Simulation summary

Crystal, Space group, Theory, Remark, Energy relative to the composition-weighted average of Mg₂Hg₂SeTe₃ and Mg₂Zn₂SeTe₃ in their Pm forms [meV/atom]
Hg1 Mg2 Se1 Te3 Zn1, Pm, DFT-PBE, doubtful: it includes the strain energy of another functional's geometry, 6.792